Within PBE0@PBE, a two-dimensional (2D) nanosheet of S1 Se1 Zr1 [P-3m1] (2 layers) is found to have a VBM depth below vacuum of 6.64 eV.